Simulation summary

## Hf4SnZrO12 (I222)
DFT (PBEsol) results
excess enthalpy over a mechanical mixture of C222 ZrHf2O6 and C222 SnHf2O6: -0.153 meV atom⁻¹